Within r²SCAN, Cu4ZrSnSe6 (copper zirconium tin selenide) [Cm, #8] is found to have an average volume per atom of 23.2 A^3/atom.